r2SCAN meta-GGA predicts that Tl<sub>2</sub>AsPF<sub>8</sub> (C2, no. 5) has a mean distance from P to its 4 nearest neighbours of 1.707 Å.
HSE06 hybrid DFT predicts that In2Al4As3PSb2 (C2) has a mean distance from P to its 4 nearest neighbours of 2.437 Å and a mean distance from As to its 4 nearest neighbours of 2.542 Å.